First-principles data

C4H4Cl2 (P-1), at a pressure of 1.5 GPa by PBEsol+D3 → mean electron effective mass 1.12 electron masses
TiVAl (I4mm) by TM → density of states within about 0.2 eV of the Fermi level 1.034 states/eV per atom, mean Fermi velocity 2.181 10⁵ m/s, spin polarisation near the Fermi level 15.71 %, largest spin moment on one atom 0.890 μB
Co2Ni2SnSi (Pmc21) by PBEsol → net magnetic moment 0.0 μB per atom
WRh (Pmma) by PBEsol → lowest optical phonon at the zone centre (negative if imaginary) 61.84 cm⁻¹